First-principles data

## Si(111), with one CH3 on each top Si atom, recoil ejection of Si(CH3) from the surface, COM kick to Si(CH3) along the outward normal, 3 Si-Si bonds to slab, group's Si at depth 2.30 Å from topmost atom, A_cell = 1.15 nm², T = 0 K
RPBE on r²SCAN geometries results
remark: the same calculation in r2SCAN missed its lab check on differences between elements' cohesive energies
frozen-fragment dissociation energy for loss of neutral Si(CH3): 5.54 eV